crystal, space group, system, method, result, observed
CsNa2BO3, -, "(100) film, about 9 Å thick, with S for the outermost O", GGA-PBE, electron affinity (EA) 1.69 eV, -
HfNi2Si2, I4/mmm, "(100) surface, 5.6 Å film", GGA-PBE, average nearest-neighbor distance 2.348 Å; separation of the film's two opposite outermost atomic planes 4.196 Å; minimum distance between any two atoms 2.203 Å, -
PbGeO3 (lead metagermanate), C2/m, "(0 0 1) surface plane, d_slab = 13.4 Å", HSE06@PBE, calculated band gap Eg 2.26 eV, "PbGeO3 (phase not stated): optical gap 3.94 eV (powder, nanostructure, flower-like microstructures of nanorods 100-300 nm wide, optical absorption edge)"
S2Se4Sn3, -, "Fe_Sn defect (next to 3 S and 3 Se) in a sheet, 1 of 9 replaced", GGA-PBE, length of lattice vector a 3.782 Å; lattice parameter b 19.63 Å; vertical distance between the top and bottom atoms 3.304 Å; mean dopant-site bond length (CN = 6) 2.409 Å; areal strain based on area per atom -1.833 %, -
MgCdZnO3, Cm, -, SevenNet-0+D3(BJ) (machine-learned potential), shear modulus (VRH average) 30.46 GPa; modulus of elasticity (Hill average) 84.01 GPa; Hill-averaged Poisson ratio 0.379; longitudinal sound velocity vl (polycrystalline) 5.506 km/s; transverse sound velocity vt of the polycrystalline aggregate 2.432 km/s; θD from elastic constants 343.8 K, -
GaS, P-6m2, "sheet, 2 layers", PBE+D4, calculated direct band gap 2.144 eV, "bulk GaS (P63/mmc): smallest direct gap 2.83 eV (single crystal, 298 K, E0 reflection peak at zone centre, possibly excitonic, same for both polarizations)"
As3Ga3In2N2, Imm2, "(1 0 0) surface plane, d_slab = 7.8 Å", rSCAN, calculated band gap Eg 0.00 eV, -
VTiSi2, Pmmm, "neutral Ti-on-V antisite, 32-atom cell", r²SCAN, density of electronic states g(E) within roughly 0.4 eV on either side of the Fermi level 0.618 states/eV per atom, -
MgN2Ta, P4/mmm, "(1 1 0) surface plane, d_slab = 8.7 Å", r²SCAN, average nearest-neighbor distance 2.112 Å; separation of the film's two opposite outermost atomic planes 6.679 Å; minimum distance between any two atoms 2.062 Å, -
Ge3N8Si3, Cc, "V_Si[0] defect (site 1 of 3), supercell of 28 atoms", PBE+D3(BJ), total magnetic moment per cell 4 Bohr magnetons; max. atomic spin moment ms 0.646 Bohr magnetons, -
Sb6Se2Te7, C2/m, "2D sheet, 2-layer slab", HSE, calculated band gap Eg 0.75 eV, -
Heusler Co2SnTi, Fm-3m, "(1 1 0) surface plane, d_slab = 6.5 Å", DFT-LDA, density of electronic states g(E) within roughly 0.2 eV on either side of the Fermi level 0.704 states/eV per atom; degree of spin polarisation around EF 3.39 %; max. atomic spin moment ms 0.497 Bohr magnetons, -